Simulation summary

[r2SCAN+rVV10+SOC] KCd2AlS4 (I-42m): mean electron effective mass = 0.20 m_e
[PBEsol+DMFT] CuSrBaO2Se (I4/mmm): largest lasting moment of a d shell in the paramagnet = 0.016 μB, largest instantaneous moment of a d shell = 0.337 μB, mass enhancement of the quasiparticles = 1.001
[hybrid DFT (HSE06)] Al5Ti3 (Fmm2): theoretical band gap = 0.00 eV
[PET-MAD-S 1.6 (machine-learned potential)] CdPd5Se (P4/mmm): formation energy = -0.32 eV/atom
[DFT-PBEsol] CaZn2O3 (P31m): shear modulus (Hill average) = 27.66 GPa, Young's modulus (Hill average) = 76.77 GPa, elastic constant C11 = 155.0 GPa, elastic constant C12 = 97.92 GPa, elastic constant C13 = 95.01 GPa
[HSE12+SOC] ScZrSnN (P-3m1), on the lattice of ScTiSnN: theoretical band gap = 0.00 eV
[DFT-PBEsol] V2Tl (I4/mmm), on the lattice of Nb2Tl (remark: without LO-TO splitting): highest zone-center phonon frequency = 223 cm-1
[hybrid DFT (HSE06)] GaZr2C (R3m) (remark: without LO-TO splitting): highest zone-center phonon frequency = 593 cm-1
[DFT (r2SCAN)] Pd2Nb (Immm), -1% isotropic strain within the (100) plane: density of states within about 0.2 eV of the Fermi level = 0.584 states/eV per atom, mean Fermi velocity = 5.541 10⁵ m/s, energy relative to the unstrained cell = 3.438 meV/atom, mean in-plane stress, positive in tension = -3.409 GPa
[TASK] Ga2S3 (Imm2), +1% (001) biaxial strain, out-of-plane dimension fixed: theoretical band gap = 2.78 eV; vs observed: unstrained Ga2S3 (Cc): band gap 2.8 eV
[DFT (r2SCAN)] LiNiTe2 (R-3m): resistivity from phonons at 300 K (in the basal plane) = 43.12 μΩ cm, resistivity from phonons at 300 K (along c) = 61.84 μΩ cm, electron-phonon coupling constant λ = 0.742, electrons' mean free path at 300 K = 2.866 nm
[DFT-PBEsol] CdMgSe2 (P-4m2), -1.5% isotropic strain within the (100) plane: theoretical band gap = 1.29 eV